First-principles data

formula  space group  system  method  electron effective mass [electron masses]
triclinic AcLaSeTe3Tl2  P1  -  r²SCAN  0.78
tetragonal ordered Ga0.5Al0.5P  P-4m2  at 2 GPa  GGA-PBEsol  0.38
trigonal ordered Cs0.5K2.5P  P3m1  -  r²SCAN-L  0.17
Cd2Zn2S3Se  R3m  -  r²SCAN  0.16